regular Si-O bond in the near-interface region of SiO2 on the polar surfaces of Al0.25Ga0.75N, 1.4 Å into the amorphous SiO2 from interface 2, the N face, (000-1), of Al0.25Ga0.75N against SiO2, total charge 0, reaction: Si-O + H2 → Si-H + H-O; r²SCAN + harmonic transition-state theory (remark: one path at one site in one model; the bonds that change differ from those named; the products have a lower arrangement; only H's modes are counted; no tunnelling; not checked against measurements); kinetic isotope effect on the reverse rate constant, kH/kD, at 125 °C 3.3; kinetic isotope effect on the reverse rate constant, kH/kD, at 400 °C 2.3
an O vacancy near the interface of amorphous Al2O3 on β-Ga2O3(-201), 3.1 Å into the amorphous Al2O3 from interface 1, total charge +2, reaction: H in the O vacancy + H on a nearby anion → the vacancy + H2; r²SCAN + harmonic transition-state theory (remark: one path at one site in one model; only H's modes are counted, with one too many at the saddle; no tunnelling; not checked against measurements); kinetic isotope effect on the reverse rate constant, kH/kD, at 125 °C 1.6; kinetic isotope effect on the reverse rate constant, kH/kD, at 400 °C 1.4
an N dangling bond (backed by three Ga) near the interface of Al2SiO5 on GaN(0001), 1.1 Å into the GaN from interface 2, the N face, (000-1), of GaN against Al2SiO5, total charge +1, reaction: among the atoms of N-H + H on an anion, a step that breaks N-H and O-H and forms N-H and O-H; r²SCAN + harmonic transition-state theory (remark: one path at one site in one model; a more direct path may be much lower; only H's modes are counted; no tunnelling; not checked against measurements); kinetic isotope effect on the reverse rate constant, kH/kD, at 125 °C 2.8; kinetic isotope effect on the reverse rate constant, kH/kD, at 400 °C 1.9
Si dangling bond with two Si and one O back-bonds near the SiO2/Si(001) interface (model 3), 0.7 Å into the Si from interface 2, total charge 0, reaction: Si• + H2O → Si-OH + H; r²SCAN + harmonic transition-state theory (remark: one path at one site in one model; the bonds that change differ from those named; the released atom ends up bonded, not free; only one step of a longer route, starting from an intermediate; only H's modes are counted; no tunnelling; not checked against measurements); kinetic isotope effect on the reverse rate constant, kH/kD, at 125 °C 2.2; kinetic isotope effect on the reverse rate constant, kH/kD, at 400 °C 1.7
Si dangling bond with three O back-bonds near the nitrided SiO2/Si0.75Ge0.25(110) interface, with the Si0.75Ge0.25 strained to Si, 6.1 Å into the amorphous SiO2 from interface 1, total charge 0, reaction: Si• + H2O → Si-OH + H; r²SCAN + harmonic transition-state theory (remark: one path at one site in one model; the bonds that change differ from those named; only one step of a longer route, starting from an intermediate; the products have a lower arrangement; only H's modes are counted; no tunnelling; not checked against measurements); kinetic isotope effect on the reverse rate constant, kH/kD, at 125 °C 1.3; kinetic isotope effect on the reverse rate constant, kH/kD, at 400 °C 1.4